Crystal; Symmetry; System; Functional; Remark; Result
In-Ga-Zn oxide (amorphous, 1:3:6 metal atomic ratio); -; "In atom (bonded to 5 O; 2.55 Å from the defect) at interstitial H (charge -1; as a hydroxyl; nearest metals Zn at 2.4 Å, In at 2.6 Å, Ga at 2.6 Å, Ga at 2.6 Å and Zn at 2.7 Å)"; HSE06 on r2SCAN geometries; "such values missed their lab check, which had only other elements; a learned potential made the glass; metals trap two of the electrons, and in HSE06 such forms are almost never as stable as charge +1"; quadrupole coupling C_Q of ¹¹⁵In 155 MHz
InGaZnO4 (amorphous, low density, 4.75 g/cm³); -; "In atom (bonded to 5 O; 3.78 Å from the defect) at interstitial H (charge -1; as a hydroxyl; nearest metals In at 2.5 Å, Zn at 2.7 Å, Zn at 2.7 Å, In at 3.6 Å and Ga at 3.6 Å)"; HSE06 on r2SCAN geometries; "such values missed their lab check, which had only other elements; a learned potential made the glass; metals trap two of the electrons, and in HSE06 such forms are almost never as stable as charge +1; the sign means little, as η is near 1"; quadrupole coupling C_Q of ¹¹⁵In -275 MHz
N2H4* dissociation to NH2NH* + H* on CH2CHCH2/Rh(211) with 2.8 CH2CHCH2 species/nm²; -; lateral cell area: 1.07 nm²; harmonic transition-state theory on RPBE//rev-vdW-DF2; any barrier to entering the layer is left out; log10 of the reaction probability per collision from the gas (300 °C, if the layer doesn't block it) -8.8
amorphous form of Ga2O3; -; O atom (bonded to 2 Ga at 1.81 to 1.83 Å), defect-free quenched configuration #5; LAK on r2SCAN geometries; "such values missed their lab check; a learned potential made the glass; the sign means little, as η is near 1"; quadrupole coupling C_Q of ¹⁷O 4.66 MHz
TaAl3; I4/mmm, no. 139; D0₂₂, equal triaxial tensile loading; RPBE; not checked against measurements; "ideal hydrostatic tensile strength (first peak of the true stress) 21.4 GPa; engineering mean linear strain at the peak stress 16 %"
As dangling bond (backed by one Al, one Ga and one In) with added O near the interface of Al2O3 on As-terminated In0.5Ga0.5As(001); -; bottom As-terminated (001) In0.5Ga0.5As/Al2O3 interface #2, site 0.8 Å into In0.5Ga0.5As; TASK; "one site in one model; a metastable level in HSE06; a lower structure may be missing; the passivant also bonds to other atoms; the same calculation in HSE06 missed its lab check"; transition level above valence band of In0.5Ga0.5As (+1/0) 0.53 eV
non-crystalline In-Zn oxide of metal composition In:Zn = 1:3; -; "In atom (bonded to 5 O; 2.96 Å from the defect) at interstitial H (charge +1; as a hydroxyl; nearest metals Zn at 2.4 Å, Zn at 2.4 Å, Zn at 2.5 Å, Zn at 2.5 Å and In at 3.0 Å)"; r2SCAN; "such values missed their lab check, which had only other elements; a learned potential made the glass; includes a lasting rearrangement of the glass"; "quadrupole coupling C_Q of ¹¹⁵In -277 MHz; field-gradient asymmetry η 0.80"
Si2N2O; Cmc21; Ge on Si's site, net spin 1 μB at charge -1 and 0 μB at charge -2; DD-r2SCAN; "one charge is never the lowest (negative U); it has rearranged away from the named sites; the same atoms are lower as another defect; such values missed their lab check"; "vertical photoionization energy (electron release from charge -2) 4.44 eV; vertical emission energy if radiative (hole capture at charge -2) 3.60 eV"
α-quartz SiO2; P3221, no. 154; N–Zr complex (NO–ZrSi), charge +2, spin 1/2, about C1 symmetry, nucleus: Zr with 6 O at 1.87 to 2.89 Å and 1 N at 2.17 Å, part of the defect, 2.17 Å from the atom with the most spin; PBEsol on HSE06 geometries; the isotropic part lacks core polarization; axial ⁹¹Zr hyperfine coupling b (A∥ = a + 2b) -2.13 MHz
In-Ga-Zn oxide (amorphous, 1:4:1 metal atomic ratio); -; Zn atom (bonded to 4 O at 1.89 to 2.09 Å), defect-free quenched configuration #8; LAK on r2SCAN geometries; "such values missed their lab check; a learned potential made the glass"; quadrupole coupling C_Q of ⁶⁷Zn 24.4 MHz
otherwise H-covered Si(110); -; "reaction SnH3* + H* → SnH2* + H2(g) (elimination from an adsorbed fragment; the group's H leaves with the other site's H) at two bonded surface atoms (Ge-SnH3 and Ge-H), 1.25 nm² cell"; r2SCAN+rVV10; -; "H-H distance at the transition state (a bond that the reaction forms) 0.82 Å; Sn-H distance at the transition state (a bond that the reaction breaks) 2.26 Å; Ge-H distance at the transition state (a bond that the reaction breaks) 2.19 Å"
ScAl; Pm-3m, no. 221; vacancy-mediated Ti diffusion, at an Al lattice site with a paired Al vacancy, rich limits bounded by the pure elements or by spontaneously forming vacancies, no competing compounds included; r2SCAN; "this method missed its lab check; the whole cell distorts, so it may depend on the cell's size; an upper bound; diffusion in real samples may be far faster"; "activation energy of diffusion with equilibrium vacancies (Sc-rich) 3.47 eV; activation energy of diffusion with equilibrium vacancies (Al-rich) 4.45 eV"